Simulation summary

r²SCAN+rVV10 predicts that triclinic C14H13N4O6V in P-1 has a 3d-projected electron count per V site in the occupied bands of 3.0, an occupied V 3d band centre relative to the VBM of -4.25 eV, a 2p-projected electron count per C site in the occupied bands of 2.7, an occupied C 2p band centre relative to the VBM of -5.40 eV, a 2p-projected electron count per O site in the occupied bands of 4.5 and an occupied O 2p band centre relative to the VBM of -4.09 eV.